r2SCAN gives the Ni_Al defect (13-fold site) in Ti6Ir7Al16 (Fm-3m) (1 in 16) a cell parameter a of 12.04 Å, an average distance from the dopant site to its 13 nearest neighbors of 2.807 Å and a lattice volume change on a per-atom basis of -0.955 %. r2SCAN gives ordered YTe0.25S0.75 (Cmmm) a N(E) within ~0.4 eV of EF of 0.368 states/eV per atom. r2SCAN+D3(BJ)-ATM gives the (110) surface of TiCu2Ga (Fm-3m) (8.4 Å film) a calculated bandgap energy of 0.0 eV. vdW-DF2 predicts that BaSrNi4Zn6 (Amm2) has a N(E) within ~0.4 eV of EF of 0.550 states/eV per atom. HSE06+D3(BJ) gives ZrHf2Se5S (Cm) a hole effective mass (harmonic mean over directions) of 0.577 m_0. PET-OMat-S (machine-learned potential) predicts that AgAlTe2 (P21/c) has a heat of formation of -0.3 eV/atom. r2SCAN gives the Li2SiO3 (110) surface (Cmc21) (14.0 Å film) a surface energy of 1.1 J/m2. HSE06 predicts that the ordered Rb0.5Li0.5Br (001) surface (P4/nmm) (9.6 Å film) has a surface energy of 0.1 J/m2. PET-MAD-S 1.6 (machine-learned potential) predicts that Sc2BiTe (C2/m) has a K0 of 59 GPa. PBEsol gives the (010) surface of GdTaO4 (P2/c) (16.4 Å film) a conduction band minimum below the vacuum level of 4.1 eV. PBEsol gives the Zr3MnAl3Si2 (10-10) surface (P-62m) (11.4 Å film) a N(E) within ~0.2 eV of EF of 0.519 states/eV per atom. r2SCAN+rVV10 predicts that Ti substituting for Ga (site 1 of 3) in Ga7AlAs8 (Fmm2) (1 in 21) has a calculated largest energy gap near the Fermi level of 0.518 eV and a calculated highest occupied to lowest unoccupied eigenvalue gap of 0.518 eV. HSE12s predicts that Ni substituting for Mn (site 2 of 3) in Mn4CrO8 (C2/m) (1 in 8) (remark: not the ground state) has a net spin magnetic moment per cell of 33 μ_B and a maximum local spin moment of 4.394 μ_B. r2SCAN+SOC gives the Si_Zn defect in ZnGeO3 ilmenite (1 in 8) a calculated largest energy gap near the Fermi level of 2.431 eV and a calculated highest occupied to lowest unoccupied eigenvalue gap of 0.855 eV. r2SCAN gives Mg2Cd4S4TeSe (Cm) a heat of formation of -1.0 eV/atom. r2SCAN predicts that the I_Te defect in Nb5Te4 (I4/m) (1 in 12) (remark: doubtful: the average over energy may be far from the value at the Fermi level itself, and can even change the other way) has a N(E) within ~0.4 eV of EF of 0.431 states/eV per atom. PBEsol predicts that the ScNiP (100) surface (Pnma) (6.3 Å film) has a N(E) within ~0.2 eV of EF of 0.741 states/eV per atom. rVV10 predicts that the neutral V_S defect (next to 3 Zr) in ZrMoS2Te2 (P3m1) (24-atom cell) has a N(E) within ~0.4 eV of EF of 0.436 states/eV per atom. r2SCAN gives Zr4Pt4SnGeSi2 (Pm) (remark: doubtful) an effective mass of electrons of 1.07 m_0. r2SCAN predicts that the Cu_Ni defect in BaNi2Al9 (P6/mmm) (1 in 4) has a N(E) within ~0.4 eV of EF of 0.349 states/eV per atom. vdW-DF3-opt2 predicts that the (110) surface of Zr2TaRh (P4/mmm) (7.0 Å film) has a N(E) within ~0.2 eV of EF of 1.447 states/eV per atom. r2SCAN gives Cs2CaZn2Se2S2 (C2/m) a K0 of 28 GPa. r2SCAN gives La2Ir4GaSi3 (P-4m2) a N(E) within ~0.4 eV of EF of 0.521 states/eV per atom. AM05 gives the neutral V_Se defect in YInSe3 (R3c) (30-atom cell, from the pure elements) (remark: doubtful: it includes the strain energy of another functional's geometry) an E_form of 2.0 eV.